Task: estimate the r²SCAN result for monoclinic C3 Hf2 Sn3 Zr4 (space group C2/c, monoclinic).
Answer: plasma frequency 4.20 eV, rms Fermi velocity 5.70 ×10⁵ m/s, resistivity times mean free path 17.6 ×10⁻¹⁶ Ω m², lowest plasma frequency 3.17 eV, highest plasma frequency 4.65 eV and resistivity times mean free path along best axis 15.2 ×10⁻¹⁶ Ω m²